ZrCl4 adsorbed on bare W(110) (coverage 0.88 per nm², intact) was studied in rev-vdW-DF2 (remark: partly dissociated, with a bond stretched by over 18%), where its d_min(Zr_ads-W_surf) equals 2.75 Å.